Calculated properties

Measurements on ZnSe (F-43m) find a surface energy of 0.6 J/m² ((110) face, fracture energy, fracture experiments). With DFT-r2SCAN, we obtain for the (110) face of cubic zinc selenide (ZnSe) (Fm-3m, #225) (outermost layer half a layer of ZnSe, subsurface ZnSe) a surface energy of 0.3 J/m2.
Calculations on the point defect Ce_Na in cubic Na3O3Sb (I-43m, #217) (in the growth regime where the defect forms most readily) with r²SCAN with HSE06 band edges yield a formation energy with Fermi level at valence band top (charge +3) of -1.48 eV, a formation energy with Fermi level at valence band top (charge +2) of -1.20 eV, a formation energy with Fermi level at valence band top (charge +1) of 0.88 eV, a formation energy with Fermi level at valence band top (charge 0) of 3.23 eV, a formation energy with Fermi level at valence band top (charge -1) of 6.25 eV and a formation energy with Fermi level at valence band top (charge -2) of 10.16 eV.